{"compound": "CH3CH2OH* → CH2CH2OH* + H* on Rh(111) precovered with 3.0 PF3/nm²", "system": "1.01 nm² cell", "method": "RPBE//rev-vdW-DF2", "remark": "the reactant is unbound in this method, so this means little", "activation barrier from the adsorbed reactant [eV]": 0.91}
{"compound": "bare Ni(111)", "system": "etch step CCl4(g) → CCl3 (on 3 Ni) + Cl (on 3 Ni), where the CCl3 is held only through its Cl, with no bond from its C to the surface (CCl4 breaking its C-Cl bond), 0.83 nm² cell", "method": "RPBE//r2SCAN+rVV10", "remark": "not checked against measurements; a far lower form of the product probably exists", "reaction energy (from the separated reactants to the product) [eV]": -0.20}
{"compound": "w-AlN", "system": "Si_Al-S_N complex, charge +1, spin 1/2, about Cs symmetry, nucleus: Al with 4 N at 1.88 to 1.91 Å, 3.17 Å from the atom with the most spin, mean of 2 alike", "method": "DFT-HSE06", "remark": "the isotropic part lacks core polarization", "isotropic ²⁷Al hyperfine coupling a [MHz]": 19.0, "axial ²⁷Al hyperfine coupling b (A∥ = a + 2b) [MHz]": 1.41}
{"compound": "C dangling bond (backed by three Si, a C adatom over a second-layer C) near the interface of SiO2 on the polar faces of 4H-SiC (model 2)", "system": "0.5 Å into the amorphous SiO2 from interface 1, the Si face, (0001), of 4H-SiC against SiO2, total charge 0, reaction: C• + H2 → C-H + H", "method": "LC-ωPBE", "remark": "one path at one site in one model; the released atom ends up bonded, not free; the same calculation in HSE06 missed its lab check", "energy of the initial state relative to the neutral dangling bond alone and H2 in the gas [eV]": 0.50, "energy of the transition state relative to the neutral dangling bond alone and H2 in the gas [eV]": 0.84, "energy of the final state relative to the neutral dangling bond alone and H2 in the gas [eV]": -2.48}
{"compound": "cubic ordered In0.25Al0.75As", "space_group": "P-43m, No. 215", "system": "Na_Al defect, an ordered alloy", "method": "r2SCAN with HSE06 band edges + a polaron self-interaction correction", "remark": "not converged with the cell's size; a charge may not be stable; such peaks were too low in GaN", "emission peak if radiative (electron capture at charge -1) [eV]": 0.88}
{"compound": "c-Si", "system": "C_i-Al_Si complex, net spin 1 μB at charge 0 and 0 μB at charge -1, in a metastable form at charge 0", "method": "DFT-HSE06", "remark": "such barriers missed their lab check, and real ones can be far lower", "classical capture barrier from the configuration-coordinate curves (electron capture at charge 0) [eV]": 0.38, "Marcus capture barrier (electron capture at charge 0) [eV]": 0.35, "Marcus capture barrier (hole capture at charge -1) [eV]": 0.73}
{"compound": "cubic C", "space_group": "Fd-3m, No. 227", "system": "Fe_i defect, charge +2, no free-carrier scattering", "method": "HSE06 (partly with r2SCAN force constants) + T-matrix and Boltzmann transport", "remark": "the same calculation in r2SCAN missed its lab check on dopants that give free carriers; from a small supercell, whose images affect the defect strongly", "threshold defect concentration (lowering the lattice thermal conductivity at 300 K by 10%) [cm⁻³]": 6.9e+17, "threshold defect concentration (lowering the lattice thermal conductivity at 300 K by 50%) [cm⁻³]": 8.9e+18}
{"compound": "slab model of the orthorhombic Pca21 HfO2 (101) surface (free-standing, 8 cation layers)", "system": "polar axis c, with 1 × (O replaced by NH) on each face per 36 Å² cell", "method": "HSE06 on r2SCAN+rVV10 geometries", "remark": "not checked against measurements; the bare film is only metastable; it may have no barrier to the lower form; sensitive to the arrangement of H; only metastable", "change in ionisation energy from the bare film (from the bulk band edge, mean of both faces) [eV]": -0.54}